gas-phase reaction SnF3Cl → SnF3 + Cl by PBE0-D3(BJ) → d_reactant(Sn-Cl), leaving ligand 2.264 Å, overall Wiberg-Mayer bond order between the leaving ligand and the rest of the complex 0.93, relaxed force constant of the bond that breaks 277 N/m, sum of Bader atomic charges over the leaving ligand in the reactant -0.49 e, electronic dissociation energy to unrelaxed fragments 352 kJ mol⁻¹